substitutional Ge on one Si site 6.1 Å below the Si-terminated CoSi2(111) surface | rev-vdW-DF2 (remark: this method missed its lab check on pure metals; the thin clean slab is slightly more stable with its upper planes slid) | ΔE_sub (Ge from Ge(s), Si to Si(s)): 0.69 eV
substitutional I atom in the top layer of Cu(100), I relaxes off the site | BEEF-vdW on rescaled rev-vdW-DF2 geometries (remark: the same calculation in rev-vdW-DF2 missed its lab check on pure metals; metastable, as the impurity lies lower away from the site) | E_sub (I from HI(g) − ½H2(g), Cu to Cu(s)): -1.20 eV | segregation energy ΔE_seg referenced to a like site 5.4 Å beneath the surface (negative values favour this site): -3.48 eV
Ru/Si-terminated CsCl-type RuSi(110) with one Ru atom replaced by C at a depth of 4.2 Å, C relaxes off the site | RPBE on rescaled rev-vdW-DF2 geometries (remark: the same calculation in rev-vdW-DF2 missed its lab check on pure metals) | substitutional defect formation energy (μ_C from gaseous CH4 minus 2 H2, μ_Ru from bulk solid Ru): 5.31 eV
Ru in place of one Ta atom 1.3 Å below the Al-terminated Al3Ta(110) surface | RPBE on rescaled rev-vdW-DF2 geometries (remark: the same calculation in rev-vdW-DF2 missed its lab check on pure metals) | ΔE_sub (Ru from Ru(s), Ta to Ta(s)): 0.10 eV | segregation energy ΔE_seg referenced to a like site 4.0 Å beneath the surface (negative values favour this site): 0.14 eV
single nitrogen atom substituted into the tungsten lattice 2.2 Å beneath the (110) face, N relaxes off the site | BEEF-vdW on rescaled rev-vdW-DF2 geometries (remark: the same calculation in rev-vdW-DF2 missed its lab check on pure metals) | E_subst for N replacing W, with μ(N) = E(NH3, gas) − (3/2)E(H2, gas) and μ(W) = E(solid W) per atom: 2.91 eV | segregation energy ΔE_seg referenced to a like site 4.4 Å beneath the surface (negative values favour this site): -0.31 eV
Ni in place of one Mo atom 0.7 Å below the stepped Mo(321) surface | rev-vdW-DF2 (remark: this method missed its lab check on pure metals) | substitution energy relative to bulk Mo and ferromagnetic bulk Ni: 0.03 eV | segregation energy ΔE_seg referenced to a like site 4.0 Å beneath the surface (negative values favour this site): -0.79 eV
As in place of one Ni atom 1.7 Å below the Ni/Si-terminated NiSi(111) surface, axes b < a < c | BEEF-vdW on rescaled rev-vdW-DF2 geometries (remark: the same calculation in rev-vdW-DF2 missed its lab check on pure metals; metastable, as the impurity lies over 1 eV lower away from the site) | substitution energy ΔE_sub (As source: AsH3 gas minus 3/2 H2, Ni sink: bulk ferromagnetic Ni): 1.89 eV
Ni in place of one Si atom 0.6 Å below the Co/Si-terminated CoSi(100) surface | rev-vdW-DF2 (remark: this method missed its lab check on pure metals; the clean slab may be magnetic) | substitution energy relative to bulk Si and ferromagnetic bulk Ni: 1.52 eV
In substituting for one Ru atom 2.3 Å beneath the stepped Ru(10-15) surface | RPBE on rescaled rev-vdW-DF2 geometries (remark: the same calculation in rev-vdW-DF2 missed its lab check on pure metals) | E_subst for In replacing Ru, with μ(In) = E(InH3, gas) − (3/2)E(H2, gas) and μ(Ru) = E(solid Ru) per atom: -0.72 eV | segregation energy ΔE_seg referenced to a like site 3.9 Å beneath the surface (negative values favour this site): 0.01 eV
substitutional W atom in the top layer of Pt(111) | RPBE on rescaled rev-vdW-DF2 geometries (remark: the same calculation in rev-vdW-DF2 missed its lab check on pure metals) | ΔE_sub (W from W(s), Pt to Pt(s)): -0.73 eV
substitutional Cu at the Mo site 5.0 Å below the Si-terminated (112) surface of tetragonal MoSi2 | rev-vdW-DF2 (remark: this method missed its lab check on pure metals) | ΔE_sub (Cu from Cu(s), Mo to Mo(s)): 2.85 eV
Ni_Mo defect 2.4 Å beneath the Si-terminated (110) surface of Mo3Si | r2SCAN+rVV10 on rescaled rev-vdW-DF2 geometries (remark: the same calculation in rev-vdW-DF2 missed its lab check on pure metals) | substitution energy relative to bulk Mo and ferromagnetic bulk Ni: 0.79 eV | segregation energy ΔE_seg referenced to a like site 4.1 Å beneath the surface (negative values favour this site): -0.50 eV
Ta in place of one Ni atom 4.2 Å below the Al/Ni-terminated NiAl(110) surface | rev-vdW-DF2 (remark: this method missed its lab check on pure metals) | E_sub (Ta from Ta(s), Ni to FM Ni(s)): 2.61 eV
Y_Ru in a-Ru50Ta50, mean over sites | PBEsol on r2SCAN geometries (remark: not checked against measurements; a learned potential made the glass; only 2 sites gave a value) | site-substitution energy against elemental bulk Y and Ru: 2.00 eV
single S-for-Si substitution 3.1 Å beneath the terminating Ni layer of δ-Ni2Si(100), axes b < a < c | BEEF-vdW on rescaled rev-vdW-DF2 geometries (remark: the same calculation in rev-vdW-DF2 missed its lab check on pure metals; the clean slab may be magnetic) | ΔE for host + H2S(g) → host with S replacing one Si + H2(g) + Si(s): 1.65 eV
Cu in place of one Rh atom 0.8 Å below the Si-terminated MnP-type RhSi(011) surface, axes b < a < c | r2SCAN+rVV10 on rescaled rev-vdW-DF2 geometries (remark: the same calculation in rev-vdW-DF2 missed its lab check on pure metals) | ΔE_sub (Cu from Cu(s), Rh to Rh(s)): 1.26 eV | segregation energy ΔE_seg referenced to a like site 3.3 Å beneath the surface (negative values favour this site): -0.32 eV
Ag in place of one Rh atom 4.5 Å below the stepped Rh(211) surface | RPBE on rescaled rev-vdW-DF2 geometries (remark: the same calculation in rev-vdW-DF2 missed its lab check on pure metals) | ΔE_sub (Ag from Ag(s), Rh to Rh(s)): 1.17 eV
substitutional Mg on one Si site 2.7 Å below the Si-terminated IrSi(011) surface, axes b < a < c | r2SCAN+rVV10 on rescaled rev-vdW-DF2 geometries (remark: the same calculation in rev-vdW-DF2 missed its lab check on pure metals) | ΔE_sub (Mg from Mg(s), Si to Si(s)): 1.29 eV
substitutional S atom in the top layer of Ir(111), S relaxes off the site | rev-vdW-DF2 (remark: this method missed its lab check on pure metals) | ΔE for host + H2S(g) → host with S replacing one Ir + H2(g) + Ir(s): -0.31 eV | segregation energy ΔE_seg referenced to a like site 4.4 Å beneath the surface (negative values favour this site): -2.62 eV
single fluorine atom substituted into the titanium lattice 2.2 Å beneath the (0001) face, F relaxes off the site | r2SCAN+rVV10 on rescaled rev-vdW-DF2 geometries (remark: the same calculation in rev-vdW-DF2 missed its lab check on pure metals; magnetic, but relaxed without spin; metastable, as a structure with a displaced host atom lies over 1 eV lower) | E_sub (F from HF(g) − ½H2(g), Ti to Ti(s)): 0.51 eV | segregation energy ΔE_seg referenced to a like site 4.5 Å beneath the surface (negative values favour this site): 0.23 eV
Al-terminated RuAl(100) slab with one S atom substituted for Al in its uppermost atomic plane | RPBE on rescaled rev-vdW-DF2 geometries (remark: the same calculation in rev-vdW-DF2 missed its lab check on pure metals) | ΔE for host + H2S(g) → host with S replacing one Al + H2(g) + Al(s): 0.38 eV | segregation energy ΔE_seg referenced to a like site 5.8 Å beneath the surface (negative values favour this site): -1.62 eV
C54-TiSi2(111) slab with one N atom substituted at the Ti site 4.7 Å below its Si-terminated surface, axes a < b < c, N relaxes off the site | BEEF-vdW on rescaled rev-vdW-DF2 geometries (remark: the same calculation in rev-vdW-DF2 missed its lab check on pure metals; the clean surface is partly reconstructed) | E_subst for N replacing Ti, with μ(N) = E(NH3, gas) − (3/2)E(H2, gas) and μ(Ti) = E(solid Ti) per atom: 4.57 eV
one C atom filling a single Ti vacancy 1.1 Å beneath the Si/Ti-terminated (0001) facet of Ti5Si3, C relaxes off the site | RPBE on rescaled rev-vdW-DF2 geometries (remark: the same calculation in rev-vdW-DF2 missed its lab check on pure metals) | substitutional defect formation energy (μ_C from gaseous CH4 minus 2 H2, μ_Ti from bulk solid Ti): 5.53 eV | segregation energy ΔE_seg referenced to a like site 3.8 Å beneath the surface (negative values favour this site): 0.07 eV
B in place of one Rh atom 2.3 Å below the Al/Rh-terminated RhAl(110) surface, B relaxes off the site | RPBE on rescaled rev-vdW-DF2 geometries (remark: the same calculation in rev-vdW-DF2 missed its lab check on pure metals) | E_subst for B replacing Rh, with μ(B) = E(BH3, gas) − (3/2)E(H2, gas) and μ(Rh) = E(solid Rh) per atom: 2.56 eV | segregation energy ΔE_seg referenced to a like site 4.3 Å beneath the surface (negative values favour this site): -1.07 eV